compound  symmetry  system  functional  remark  result
wurtzite gallium nitride  P6<sub>3</sub>mc  Ni at an interstitial site, charge state 0  r²SCAN  such values missed their lab check, which had only other elements  initial-state Ga 2p binding-energy shift from the perfect crystal (one atom 3.6 Å from the defect's centre) -0.15 eV; initial-state Ga 2p binding-energy shift from the perfect crystal (one atom 3.8 Å from the defect's centre) 0.11 eV
clean (0001) surface of cobalt  -  surface Co atom (bonded to 9 Co, and to Br of the adsorbate; 0.1 Å above the adsorbate-free surface's top heavy atom; one of 6 alike) beside reacted Br2 (split into 2 × Br (on Co)), adsorbed at a surface density of 1.19 × 10¹⁴ per cm²  r2SCAN+rVV10  other products may be lower  shortest bond length Co-Co 2.42 Å; longest bond length Co-Co 2.55 Å; bond length Co-Br (to the adsorbate) 2.47 Å
polar Pca2₁ phase of HfO<sub>2</sub> with 6.25 cat.% Sr and compensating vacancies on 3.12% of O sites  -  in-plane cell vectors of the polar phase's (001) plane scaled by -2% biaxial strain, own orientation of lowest energy, one special quasi-random Hf<sub>30</sub>Sr<sub>2</sub>O<sub>62</sub> cell  LDA  not checked against measurements  shortest edge of the pseudocubic cell 4.881 Å; middle edge of the pseudocubic cell 5.102 Å; longest edge of the pseudocubic cell 5.230 Å
HfSiO4  I41/amd  Sn on Hf's site, net spin 1 μB at charge +1 and 0 μB at charge 0  HSE06  such values missed their lab check  effective phonon energy (charge +1, along the +1/0 configuration coordinate) 28 meV; relaxation energy (charge 0, from the geometry of charge +1) 1.62 eV; Huang Rhys factor (charge 0, from the geometry of charge +1) 43; effective phonon energy (charge 0, along the +1/0 configuration coordinate) 33 meV; emission width at 0 K (electron capture at charge +1) 0.64 eV
θ-alumina  C2/m  O vacancy defect, at the O site with 3 Al neighbors (average distance 1.83 Å), spin moment 0 μB in the +2 charge state and 1 μB in the +1 charge state  r2SCAN + one-dimensional multiphonon theory with HSE06 coupling  one charge is never the lowest (negative U); one vibration describes it poorly; the repulsion is overstated; such values missed their lab check badly, and real capture can be far faster  direct multiphonon capture cross-section at 300 K (hole capture at charge +1) 1.2e-22 cm²
slab model of the monoclinic Hf<sub>0.5</sub>Zr<sub>0.5</sub>O<sub>2</sub> (-111) surface (P21/c, free-standing, 6 cation layers)  -  Hf/Zr alternate-plane ordering, clean, 1 Mg-for-Hf substitution and 1 V_O per 44 Å² surface unit cell, dopants in the surface cation plane  r2SCAN on r2SCAN+rVV10 geometries  the same calculation in r2SCAN+rVV10 missed its lab check  segregation energy from the film's middle (negative if favorable) -1.665 eV per Mg
low-cristobalite SiO<sub>2</sub> (101) facet carrying trimethylsilyloxy groups at 2.4/nm² and OH at 2.4/nm²  -  In atom (bonded to 3 Cl, and to O of the surface) of intact adsorbed InCl3, adsorbed at a surface density of 0.61 × 10¹⁴ per cm²  HSE06 ΔSCF on r2SCAN+rVV10 geometries  its lab check passed, but had no case like this; one of several forms of this termination; its calibration, in a metal, may not carry over  core-level In 3d5/2 binding energy (from the vacuum level of the adsorbate-free surface, calibrated to one measured line) 451.12 eV
wurtzite aluminum nitride  -  N vacancy defect next to substitutional Be on the Al site, charge 0, Cs symmetry, atom: the defect's Be, with 3 N as neighbours  HSE06 at r2SCAN's lattice  -  single-atom (Einstein) wavenumber (stiffest axis, with all other atoms held) 672 cm-1
4H-silicon carbide  -  substitutional Be on the C site, 4H polytype, charge -1, spin 1/2, on the quasi-cubic site of C, about Cs symmetry, nucleus: Si with 4 C at 1.89 to 1.91 Å, 3.15 Å from the atom with the most spin  PBEsol on HSE06 geometries  the isotropic part lacks core polarization  isotropic ²⁹Si hyperfine coupling a 3.21 MHz; axial ²⁹Si hyperfine coupling b (A∥ = a + 2b) -1.77 MHz
gaseous RuF6  -  name: ruthenium hexafluoride  G0W0@ωB97X-D3(BJ)//ωB97X-D3(BJ)  not checked against measurements  binding energy of occupied level 7 (counted from the highest, with levels of like energy grouped) 17.1 eV; binding energy of occupied level 8 (counted from the highest, with levels of like energy grouped) 17.7 eV; binding energy of occupied level 9 (counted from the highest, with levels of like energy grouped) 18.5 eV; binding energy of occupied level 10 (counted from the highest, with levels of like energy grouped) 19.3 eV; binding energy of occupied level 11 (counted from the highest, with levels of like energy grouped) 19.8 eV; binding energy of occupied level 12 (counted from the highest, with levels of like energy grouped) 19.9 eV
HCHO* → HCO* + H* on Ru(0001) precovered with 2.9 CH<sub>2</sub>CHCH<sub>2</sub>/nm²  -  slab cell with a surface area of 1.02 nm²  harmonic transition-state theory on r2SCAN+rVV10//rev-vdW-DF2  the same calculation in rev-vdW-DF2 missed its lab check on clean surfaces' barriers; any barrier to entering the layer is left out  log10 of the reaction probability per collision from the gas (300 °C, if the layer doesn't block it) 0.0
diamond cubic silicon  Fd-3m  Sn substitutional next to a Pt substitutional, charge -1, spin 1/2, about C1 symmetry, nucleus: Si with 4 Si at 2.36 to 2.37 Å, 3.83 Å from the atom with the most spin, mean of 2 alike  DD-PBE0 on HSE06 geometries  sensitive to the k-mesh; rough, as it's sensitive to the k-mesh; the isotropic part lacks core polarization  isotropic ²⁹Si hyperfine coupling a -33.2 MHz; axial ²⁹Si hyperfine coupling b (A∥ = a + 2b) -3.30 MHz
zinc-blende gallium phosphide  F-43m  Ga vacancy defect next to substitutional S on the P site, charge -1, spin 1/2, about Cs symmetry, nucleus: Ga with 4 P at 2.37 to 2.41 Å, 2.37 Å from the atom with the most spin, mean of 2 alike  HSE06  -  net spin on the atom (in its Voronoi cell) 0.027 electrons; net s spin on the atom (in its PAW sphere) 0.002 electrons; net p spin on the atom (in its PAW sphere) 0.015 electrons; net d spin on the atom (in its PAW sphere) 0.007 electrons
bixbyite indium oxide  -  substitutional N on the O site next to substitutional N on the O site, charge +2, C2 symmetry, atom: one of the defect's two N, with 1 N and 3 In as neighbours  r²SCAN  -  on-site force constant (stiffest axis, with all other atoms held) 48.6 eV/Å²; on-site force constant (middle axis, with all other atoms held) 7.45 eV/Å²; on-site force constant (softest axis, with all other atoms held) 4.37 eV/Å²
Pca2₁ ZrO<sub>2</sub>  -  on a (101) polar-phase template at 0% epitaxial strain, each phase in its own minimum-energy orientation  LDA  not checked against measurements  energy relative to the polar Pca21 film 0.0 meV per formula unit
In-Zn-O in the amorphous phase (In:Zn at. ratio 1:3)  -  Zn atom (bonded to 4 O; 2.83 Å from the defect) at an O vacancy with one H 2.5 Å away (charge -1; as H on metal; the missing O was bonded to 1 In and 3 Zn; the metals nearest to the vacant site are Zn at 1.5 Å, Zn at 1.7 Å, In at 2.1 Å, Zn at 2.1 Å and Zn at 3.1 Å)  r²SCAN  such values missed their lab check; a learned potential made the glass; it may ionize in a larger cell; metals trap two of the electrons, and in HSE06 such forms are almost never as stable as charge +1  quadrupole coupling C_Q of ⁶⁷Zn 21.8 MHz; field-gradient asymmetry η 0.57